Calculated properties

third transition state in the aqueous cleavage of the Si-Si bond of Si(OH)3-SiH2PH2 (a cluster model of phosphorus-doped silicon) by HF2⁻, 3 further explicit waters, etchant at 1 mol/L, associative path; at this point: H transfer; B3LYP-D4/C-PCM; length of the Si–Si bond to the leaving group 4.019 Å; imaginary frequency (absolute value) 895 cm-1
third transition state in the aqueous cleavage of the Si-Si bond of SiF3-Si(SiH3)(GeH3)2 (a cluster model of SiGe) by HF, 3 further explicit waters, etchant at 1 mol/L, associative path; at this point: Si-O forms and H transfer; B3LYP-D4/C-PCM; length of the Si–Si bond to the leaving group 4.201 Å; imaginary frequency (absolute value) 262 cm-1; internuclear distance of the nascent Si–O bond 2.611 Å; angle of the bond being formed to the leaving-group bond 84 °
the third transition state in the aqueous cleavage of the Si-Si bond of SiHF-Si on an edge of a ten-atom cage cut from silicon and capped with H, as on a (100) face (a cluster model of silicon) by OH⁻ with N(CH3)4⁺, 3 further explicit waters, etchant at 1 mol/L, its parts already together, associative path; at this point: H transfer; B3LYP-D4/C-PCM; length of the Si–Si bond to the leaving group 4.223 Å; imaginary frequency (absolute value) 1030 cm-1
reactant complex of the gas-phase reaction Mo(MeCp)(CO)(NO) + Si(OH)3(Si(OH)3) → Mo(Si(OH)3)2(MeCp)(CO)(NO), singlet; second reactant: a molecular model of an oxygen vacancy, which is an Si-Si bond; surface modeled: silica; ωB97X-D3(BJ); Si···Si separation for the bond broken by the reaction 2.32 Å; Mayer bond index of the scissile Si–Si bond 0.88; Mo–Si bond length (shorter bond formed by the reaction) 3.32 Å; bond order from Mayer analysis of the shorter Mo–Si bond formed on going from reactants to products 0.02; Mo-Si distance, longer of the reaction's new bonds 4.13 Å; Mayer bond order of the longer Mo-Si bond formed in the reaction 0.00